Simulation summary

1. bare Ru(0001) versus amorphous Si3N4 with 4.3 NH2 and 4.3 NH per nm², initial uptake of MoF6 with no inhibitor, precursor at 10 Pa: transition-state theory on optB88-vdW//r²SCAN+rVV10 (no better than guessing on published processes) (remark: r2SCAN+rVV10 missed its lab check on sticking probabilities; first steps on ideal surfaces, not a film's selectivity; one patch of a glass that a learned potential made; the slab has a lower form; this approach missed its lab check on selectivity) log10 of the uptake rate on Ru(0001) over that on Si3N4 (250 °C) 0.5